Task: estimate the HSE06 result for CdMg3S4 [Pmm2].
Answer: onset of strong absorption (10 per μm) 4.737 eV, reflectance at 589 nm 12.20 %, refractive index at 589 nm 2.073, extinction coefficient at 589 nm 0.000, refractive index at 193 nm 2.901 and extinction coefficient at 193 nm 0.941

Task: estimate the rMGGAC result for Ga6P2AsSb3 [P3m1].
Answer: onset of strong absorption (10 per μm) 2.762 eV, reflectance at 589 nm 30.79 %, refractive index at 589 nm 3.492, extinction coefficient at 589 nm 0.064, refractive index at 193 nm 1.350 and extinction coefficient at 193 nm 2.715

Q: What does PBEsol give for SbAlO$_{3}$ [R3m]?
A: The onset of strong absorption (10 per μm) is 3.266 eV, the reflectance at 589 nm is 18.92 %, the refractive index at 589 nm is 2.539, the extinction coefficient at 589 nm is 0.000, the refractive index at 193 nm is 2.230 and the extinction coefficient at 193 nm is 1.771.

Task: estimate the PBEsol result for perovskite YScO$_{3}$ (uniaxially strained by -3% along [001]).
Answer: onset of strong absorption (10 per μm) 4.855 eV, reflectance at 589 nm 15.19 %, refractive index at 589 nm 2.277, extinction coefficient at 589 nm 0.000, refractive index at 193 nm 2.534 and extinction coefficient at 193 nm 1.247

In experiments on unstrained Al4CO4 (orthorhombic), the refractive index is 1.985 (at 589 nm, least principal value).
Task: estimate the r²SCAN result for Al4CO4 [Cmc21] (+1% uniaxial strain along [100], other dimensions held).
Answer: onset of strong absorption (10 per μm) 5.609 eV, reflectance at 589 nm 8.394 %, refractive index at 589 nm 1.816, extinction coefficient at 589 nm 0.000, refractive index at 193 nm 2.268 and extinction coefficient at 193 nm 0.418

Q: What does HSE12 give for HfSn$_{4}$S$_{4}$Se$_{6}$ [P3m1]?
A: The onset of strong absorption (10 per μm) is 2.721 eV, the reflectance at 589 nm is 27.11 %, the refractive index at 589 nm is 3.172, the extinction coefficient at 589 nm is 0.036, the refractive index at 193 nm is 2.727 and the extinction coefficient at 193 nm is 2.159.

Task: estimate the r²SCAN result for Be$_{6}$CdHgSe$_{8}$ [F-43m].
Answer: onset of strong absorption (10 per μm) 3.345 eV, reflectance at 589 nm 21.91 %, refractive index at 589 nm 2.760, extinction coefficient at 589 nm 0.008, refractive index at 193 nm 2.912 and extinction coefficient at 193 nm 2.282

Q: What does HSE06 give for BaAlInPo$_{4}$ [P422]?
A: The onset of strong absorption (10 per μm) is 2.052 eV, the reflectance at 589 nm is 35.75 %, the refractive index at 589 nm is 3.878, the extinction coefficient at 589 nm is 0.592, the refractive index at 193 nm is 1.333 and the extinction coefficient at 193 nm is 2.054.

Task: estimate the TPSSh result for Fr2KGaCl6 [Fm-3m].
Answer: onset of strong absorption (10 per μm) 5.450 eV, reflectance at 589 nm 7.121 %, refractive index at 589 nm 1.728, extinction coefficient at 589 nm 0.000, refractive index at 193 nm 1.975 and extinction coefficient at 193 nm 0.003

Q: What does PBEsol give for RhAsS [Pmn2$_{1}$]?
A: The onset of strong absorption (10 per μm) is 1.448 eV, the reflectance at 589 nm is 49.75 %, the refractive index at 589 nm is 4.810, the extinction coefficient at 589 nm is 2.128, the refractive index at 193 nm is 1.374 and the extinction coefficient at 193 nm is 2.100.

Q: What does HSE06 give for Cu$_{2}$InBSe$_{4}$ [Aem2]?
A: The onset of strong absorption (10 per μm) is 2.135 eV, the reflectance at 589 nm is 32.74 %, the refractive index at 589 nm is 3.621, the extinction coefficient at 589 nm is 0.424, the refractive index at 193 nm is 2.300 and the extinction coefficient at 193 nm is 1.687.

Task: estimate the HSE06+D3 result for CS2 [Cmce].
Answer: onset of strong absorption (10 per μm) 4.337 eV, reflectance at 589 nm 11.31 %, refractive index at 589 nm 2.014, extinction coefficient at 589 nm 0.000, refractive index at 193 nm 0.056 and extinction coefficient at 193 nm 0.571